First-principles data

r2SCAN with spin-orbit coupling predicts that PbPt2I6 (space group P-1, no. 2) has a VB-edge spin splitting Δv from r2SCAN of 0.000 meV, a r2SCAN-calculated Rashba SOC parameter α of the VB edge of 0.00 eV Å, a CBM spin splitting (r2SCAN) of 0.000 meV, a r2SCAN Rashba coefficient αR at the CBM of 0.00 eV Å and a r2SCAN VBM valley splitting of 0.000 meV.
r2SCAN with spin-orbit coupling predicts that AlGeTe (space group P-3m1) has a VB-edge spin splitting Δv from r2SCAN of 0.000 meV, a r2SCAN-calculated Rashba SOC parameter α of the VB edge of 0.00 eV Å, a CBM spin splitting (r2SCAN) of 0.000 meV, a r2SCAN Rashba coefficient αR at the CBM of 0.00 eV Å and a r2SCAN VBM valley splitting of 0.000 meV.
r2SCAN with spin-orbit coupling gives OsAsP (space group Pmn21, no. 31) a VB-edge spin splitting Δv from r2SCAN of 10 meV, a CBM spin splitting (r2SCAN) of 27 meV and a r2SCAN VBM valley splitting of 10 meV.
r2SCAN with spin-orbit coupling predicts that TlAlSBr2 (space group P212121, no. 19) has a VB-edge spin splitting Δv from r2SCAN of 5 meV, a CBM spin splitting (r2SCAN) of 9 meV, a r2SCAN Rashba coefficient αR at the CBM of 0.08 eV Å, a proportion of conduction band edge spin polarization along one axis, r2SCAN meta-GGA of 72 % and a r2SCAN VBM valley splitting of 0.000 meV.
r2SCAN with spin-orbit coupling gives KIOF4 (space group P1, no. 1) a VB-edge spin splitting Δv from r2SCAN of 26 meV, a CBM spin splitting (r2SCAN) of 177 meV and a r2SCAN VBM valley splitting of 26 meV.
r2SCAN with spin-orbit coupling predicts that Cs2KBiBr6 (space group I4/m) has a VB-edge spin splitting Δv from r2SCAN of 0.000 meV, a r2SCAN-calculated Rashba SOC parameter α of the VB edge of 0.00 eV Å, a CBM spin splitting (r2SCAN) of 0.000 meV, a r2SCAN Rashba coefficient αR at the CBM of 0.00 eV Å and a r2SCAN VBM valley splitting of 0.000 meV.
r2SCAN with spin-orbit coupling predicts that CsAuCl3 (space group P-421c, no. 114) has a VB-edge spin splitting Δv from r2SCAN of 0.000 meV, a CBM spin splitting (r2SCAN) of 5 meV, a r2SCAN Rashba coefficient αR at the CBM of 0.07 eV Å, a proportion of conduction band edge spin polarization along one axis, r2SCAN meta-GGA of 50 % and an overall uniaxial spin fraction at the conduction band minimum in r²SCAN of 50 %.
r2SCAN with spin-orbit coupling predicts that Pb3Te2Br2 (space group R-3m, no. 166) has a VB-edge spin splitting Δv from r2SCAN of 0.000 meV, a r2SCAN-calculated Rashba SOC parameter α of the VB edge of 0.00 eV Å, a CBM spin splitting (r2SCAN) of 0.000 meV, a r2SCAN Rashba coefficient αR at the CBM of 0.00 eV Å and a r2SCAN VBM valley splitting of 0.000 meV.
r2SCAN with spin-orbit coupling predicts that LuAgTe2 (space group P-3m1, no. 164) has a VB-edge spin splitting Δv from r2SCAN of 0.000 meV, a r2SCAN-calculated Rashba SOC parameter α of the VB edge of 0.00 eV Å, a CBM spin splitting (r2SCAN) of 0.000 meV, a r2SCAN Rashba coefficient αR at the CBM of 0.00 eV Å and a r2SCAN VBM valley splitting of 0.000 meV.
r2SCAN with spin-orbit coupling predicts that NaBaBi (space group P-62m, no. 189) has a VB-edge spin splitting Δv from r2SCAN of 0.000 meV, a r2SCAN-calculated Rashba SOC parameter α of the VB edge of 0.00 eV Å, a CBM spin splitting (r2SCAN) of 0.000 meV, a r2SCAN Rashba coefficient αR at the CBM of 0.00 eV Å and a r2SCAN VBM valley splitting of 0.000 meV.
r2SCAN with spin-orbit coupling gives AgBiOI2 (space group P4/nmm, no. 129) a VB-edge spin splitting Δv from r2SCAN of 0.000 meV, a r2SCAN-calculated Rashba SOC parameter α of the VB edge of 0.00 eV Å, a CBM spin splitting (r2SCAN) of 0.000 meV, a r2SCAN Rashba coefficient αR at the CBM of 0.00 eV Å and a r2SCAN VBM valley splitting of 0.000 meV.
r2SCAN with spin-orbit coupling gives LaMg3Sb3 (space group R-3, no. 148) a VB-edge spin splitting Δv from r2SCAN of 0.000 meV, a r2SCAN-calculated Rashba SOC parameter α of the VB edge of 0.00 eV Å, a CBM spin splitting (r2SCAN) of 0.000 meV, a r2SCAN Rashba coefficient αR at the CBM of 0.00 eV Å and a r2SCAN VBM valley splitting of 0.000 meV.